| crystal | symmetry | case | functional | remark | result |
|---|---|---|---|---|---|
| (010) Ba8IrPtAu2 surface | P2/m | top layer half a layer of Ba2Pt, then Ba2Au | r2SCAN | - | tensile surface stress τ averaged over in-plane directions 0.2 N/m |
| (100) Ni2Co3O8 surface | C2/m | top layer Ni, then 2 O | r2SCAN | - | surface energy per unit area 0.94 J/m2 |
| CaBi2HfO6 | R3 | La substituting for Ca | HSE06 | - | trap level Et − Ev (1-/1+) 3.13 eV; trap depth Ec − Et (1-/1+) 1.16 eV |
| (010) BiAsSe surface | C2/m | top layer BiAsSe, then BiAsSe | r2SCAN+rVV10 | - | surface relaxation Δz of the outer Bi atoms (relative to the slab center, outward positive) -0.08 Å; surface relaxation Δz of the outer As atoms (relative to the slab center, outward positive) -0.37 Å; surface relaxation Δz of the outer Se atoms (relative to the slab center, outward positive) 0.01 Å |
| BeGeN2 | Pna21 | Ge-on-N antisite defect, 4a (0.09, 0.63, 0.39) | r2SCAN with HSE06 band edges | further charges may be stable | trap level Et − Ev (1-/0) 3.08 eV; trap depth Ec − Et (1-/0) 1.95 eV |
| CaHfS3 | Pnma | Mn on Hf's site | r2SCAN with HSE06 band edges | further charges may be stable | number of unpaired electrons in the 0 charge state 3; number of unpaired electrons in the -1 charge state 4; number of unpaired electrons in the -2 charge state 5 |
| Sr2Ge3O8 | C2/m | Sb substituting for Ge, site multiplicity 4, Wyckoff letter h, frac. coords 0 0.26 0.5 | DD-RSH-CAM | - | trap level Et − Ev (1-/1+) 5.38 eV; trap depth Ec − Et (1-/1+) 1.09 eV |
| (101) FeIr4 surface | I4/m | top layer Ir, then Ir, Ir and Ir | r2SCAN | - | work function φ 5.23 eV |
| Sn0.5Ge0.5Se | Pnma | random alloy | HSE06 | - | computed E_gap with SO coupling 1.22 eV; computed minimum direct band gap 1.52 eV; computed bowing parameter b of the energy gap 0.20 eV |
| chalcopyrite MgSnP2 | - | vacant Mg site | r2SCAN with HSE06 band edges | further charges may be stable | number of unpaired electrons in the +1 charge state 1; number of unpaired electrons in the 0 charge state 0.00; number of unpaired electrons in the -2 charge state 0.00 |
| MgCN2 | P63/mmc | P on N's site, in the growth that favours it most | r2SCAN with HSE06 band edges | further charges may be stable | formation energy (charge +1, Fermi level at VBM) 3.26 eV; formation energy (charge 0, Fermi level at VBM) 4.37 eV |
| BaLaRh | R-3m | - | r2SCAN+rVV10 | - | E_form -0.39 eV/atom |
| zinc-blende ZnS | F-43m | As substituting for S | HSE06 | - | trap level Et − Ev (1+/2+) 0.09 eV; trap depth Ec − Et (1+/2+) 3.28 eV; trap level Et − Ev (0/1+) 0.49 eV; trap depth Ec − Et (0/1+) 2.88 eV; trap level Et − Ev (1-/0) 1.13 eV; trap depth Ec − Et (1-/0) 2.24 eV |
| diamond cubic Si | Fd-3m | As on Si's site next to In on Si's site | HSE06 | - | spin magnetic moment in the 0 charge state 0 Bohr magnetons |
| (10-1) monoclinic Na3ScF6 surface | - | top layer F, then F | r2SCAN | - | occupied surface-state level above the bulk VBM 0.21 eV; surface LUMO depth below the bulk conduction band minimum 0.66 eV; tensile surface stress τ averaged over in-plane directions 0.1 N/m |
| K2HfH6 | P-62m | Ta on Hf's site | r2SCAN with HSE06 band edges | - | ZPL energy for hole capture by the 0 charge state 3.97 eV; Franck-Condon shift dFC for capture of a hole by a center of charge 0 0.35 eV; mean energy of the phonons coupled to hole capture by a centre of charge 0 138 meV; classical activation barrier to radiationless hole capture at a centre of charge 0 9.43 eV; peak emission energy Eem for hole capture at charge 0 (if radiative) 3.62 eV; emission bandwidth at 300 K for hole capture by a center of charge 0 0.52 eV |